[DFT (PBEsol)] ReSnO5 in Amm2, #38: formation energy = -1.45 eV per atom
[DFT (PBEsol)] Sn3ZrC4 in P-43m, #215, +1.5% uniaxial strain along [001], other dimensions held (remark: doubtful): hole mass (harmonic mean over directions) = 0.713 m_e
[DFT (PBE)] PtNiCu2 in C2/m, +1.5% biaxial strain in the (010) plane: density of states at the Fermi level = 0.598 states/eV per atom, mean Fermi velocity = 4.566 10⁵ m/s, energy relative to the unstrained cell = 5.607 meV/atom, mean in-plane stress, positive in tension = 4.541 GPa
[DFT (PBE)] Al2Ru in I4/mmm, #139, at 8 GPa: change in volume = -4.235 %
[r2SCAN+D4] In2O3 in P-4m2, #115: formation energy = -1.50 eV per atom; vs experiment: In2O3 (Ia-3): formation enthalpy -221.3 kcal/mol (298 K)
[DFT (PBE)] Ni13Tm3B2 in P6/mmm, #191: volume = 12.5 Å³ per atom
[SevenNet-0 (machine-learned potential)] AlIn2As2Sb in P3m1, #156, at 2 GPa: lowest optical phonon at the zone centre (negative if imaginary) = 33.41 cm⁻¹
[DFT-LDA] B3PAsSb in Cm, #8: hole mass (harmonic mean over directions) = 0.256 m_e
[SevenNet-l3i5 (machine-learned potential)] Bi2MnCr in Pnnm, #58 (remark: without LO-TO splitting): highest zone-center phonon = 176 cm⁻¹
[HSE06@PBE] Bi3SbTe6, ultrathin sheet, -2.4% uniaxial strain along a shortest lattice vector: electron affinity = 4.16 eV
[vdW-DF] theta-TaN, +2.4% uniaxial strain along [1-100], other dimensions held: lowest optical phonon at the zone centre (negative if imaginary) = 464.6 cm⁻¹
[PET-OMat-S (machine-learned potential)] AlCuMn6C2 in P4/mmm, #123: formation energy = -0.12 eV per atom
[r2SCAN meta-GGA] TiNbSi2 in Pmmm, +3% uniaxial strain along [010]: volume = 15.2 Å³ per atom
[SevenNet-l3i5 (machine-learned potential)] PtW2 in Fm-3m, #225 (remark: without LO-TO splitting): highest zone-center phonon = 131 cm⁻¹
[DFT (PBE)] HfSi3C4 in P3m1, #156: calculated smallest direct gap = 1.190 eV
[AM05] α-CdSO4: lowest optical phonon at the zone centre (negative if imaginary) = 58.92 cm⁻¹
[PET-OMat-S (machine-learned potential)] Cu2Ni3Co3 in Pmm2, #25, -1% biaxial strain in the (100) plane: volume = 10.9 Å³ per atom
[LAK] Rh3Si2 in P-3m1, #164, -2% biaxial strain in the (0001) plane: calculated band gap = 0.00 eV
[DFT (PBE)] SiGe5N8 in R-3m, #166: formation energy = -0.21 eV per atom
[r2SCAN meta-GGA] Sn3HfO8 in C222, #21, -0.75% biaxial strain in the (001) plane: energy relative to the unstrained cell = 1.042 meV/atom, mean in-plane stress, positive in tension = -1.428 GPa
[PBE+D3(BJ)] NbPt3S6Se2 in P2/m: volume = 18.7 Å³ per atom
[DFT (PBEsol)] In2AlGaO6 in R3, +2% biaxial strain in the (0001) plane: lattice constant a = 5.313 Å, lattice constant c = 13.38 Å, density = 6.432 g/cm³, mean distance to the nearest neighbour = 1.978 Å, shortest distance from Ga to its first shell of neighbours = 1.966 Å, longest distance from Ga to its first shell of neighbours = 2.116 Å
[r2SCAN+rVV10] Ge2SeTe, ultrathin sheet: ionization energy = 4.34 eV
[DFT (PBE)] MnSrCO2 in Pmmm, #47, +1% uniaxial strain along [100]: calculated band gap = 0.00 eV